Simulation summary

Formula & Symmetry & System & Functional & Remark & Configurational energy (P3m1 ordering taken as zero) [meV atom⁻¹] \\
\hline
InZn6SrBa & P-3m1, no. 164 & P-3m1 ordered phase, 0% dissimilar pairs & r2SCAN+SOC & doubtful: it includes the strain energy of another functional's geometry & -5.108 \\